Computed values

interstitial H in amorphous InGaZnO₄ (cooling rate of 270 × 10¹² K/s), mean over sites; HISS + transition-state theory with r²SCAN prefactors (remark: a learned potential made the glass; not checked against measurements; only 14 of 32 sites gave a value; in r2SCAN it would probably ionise first at some sites; a larger cell would probably lower r2SCAN's barrier at some sites); log10 of the lowest-barrier hop's rate per second (charge -1, from H on metal to a hydroxyl, at 100 °C): -3.1; log10 of the lowest-barrier hop's rate per second (charge -1, from H on metal to a hydroxyl, at 250 °C): 1.6; log10 of the lowest-barrier hop's rate per second (charge -1, from H on metal to a hydroxyl, at 400 °C): 4.2
La₂Si₂O₇ glass, reaction Si-O + H2O → Si-OH + H-O of one molecule with one Si-O bond, at one 1.62 Å bond picked for a low product, with the attacked Si bonded to 4 O, and the leaving O to 1 Si and 2 La at angles of 100° and 145° to the bond; r²SCAN+rVV10 (remark: this method missed its lab check on reaction energies; a learned potential made the glass; other bonds change too; the search is unsure in glasses with a metal); reaction energy (from the free gas and the empty glass, negative if favourable): -1.39 eV
isolated neutral Y–Hg atom pair, lowest electronic state found, spin-unrestricted; scalar-relativistic r²SCAN; net number of unpaired spins (2.4 Å apart): 3
an isolated pair of neutral Sn and Sb atoms, lowest electronic state found, relative to the separate atoms; scalar-relativistic MP2 (remark: not checked against measurements); interaction energy (1.5 Å apart): 32.73 eV; interaction energy (1.6 Å apart): 21.01 eV; interaction energy (1.8 Å apart): 7.679 eV; interaction energy (2 Å apart): 1.533 eV; interaction energy (2.2 Å apart): -1.088 eV; interaction energy (2.4 Å apart): -1.990 eV
Pt(CH₂CHCH₂)₂_ad → Pt(CH₂CHCH₂)(CH₂CHCH)_ad + H_ad on PtSi (011) (Si-terminated, axes b < a < c); harmonic transition-state theory on optB88-vdW//rev-vdW-DF2 (remark: the same calculation in rev-vdW-DF2 missed its lab check on barriers; the barrier may be too low, as DFT didn't follow the whole path); log10 of the forward rate constant in s⁻¹ (200 °C): 3.0; log10 of the forward rate constant in s⁻¹ (300 °C): 4.6; log10 of the forward rate constant in s⁻¹ (400 °C): 5.8; log10 of the backward rate constant in s⁻¹ (300 °C, per site at unit coverages): 2.7; log10 of the reaction probability per collision from the gas (300 °C): 0.0
layered h-Al₀.₆₇Sc₀.₃₃N (constrained flat) with 6.25 cat.% Ca and charge-compensating nitrogen vacancies (2.08% of N sites), stress-free, one quasi-random Al29Sc16Ca3N47 cell; r²SCAN+rVV10 (remark: not checked against measurements); energy relative to the wurtzite phase: 64.2 meV per formula unit
adsorbate-free β-Si₃N₄(0001), surface Si atom (bonded to 3 N; level with the adsorbate-free surface's top heavy atom) beside adsorbed atomic O, coverage 0.67 per nm²; PBEsol ΔSCF on r²SCAN+rVV10 geometries (remark: its lab check passed, but had no case like this; the surface is metastable, as it has a lower form; a bond of the surface opens); core-level Si 2p3/2 binding energy (from the vacuum level of the adsorbate-free surface, calibrated to one measured line): 106.64 eV; core-level Si 2p3/2 binding-energy shift (relative to the substrate's own line): -0.08 eV
La substituting for Hf at the 180° domain wall on (010) in ferroelectric orthorhombic (Pca2_1) HfO₂, with the tetragonal pattern kept and the polar layers in register, charge -1, defect at (0, 0, 0) of the non-polar parent's cell, one defect per 53 Å² of wall; HSE06 on r²SCAN+rVV10 geometries (remark: not checked against measurements; uncorrected for its images' field, which can attract the wall); binding energy to the wall (positive if they attract): 0.216 eV; size of its energy difference between the two domains: 0.002 eV